| Compound | Space group | Case | Method | Result |
|---|---|---|---|---|
| W2ScNaO8 | No. 82 | - | PET-MAD-S 1.6 (machine-learned potential) | elastic constant C44 27.25 GPa; Poisson's ratio (Hill average) 0.364; longitudinal speed of sound in a polycrystal 4.539 km/s; transverse speed of sound in a polycrystal 2.100 km/s; elastic Debye temperature 310.4 K |
| GaPtHf2 | No. 47 | - | GGA-PBEsol | density 14.76 g/cm³; mean distance to the nearest neighbour 2.872 Å; lattice constant a 3.039 Å; lattice constant b 3.859 Å; lattice constant c 5.966 Å; mean distance from the Hf site to its 12 nearest neighbours 2.919 Å |
| InCdGaO4 | No. 160 | - | MACE-MPA-0+D3(BJ) (machine-learned potential) | volume 13.1 Å³ per atom |
| ordered Mg0.5Zn0.5O | No. 115 | +1% biaxial strain in the (001) plane | rigid-ion Morse (force field) | volume 11.9 Å³ per atom |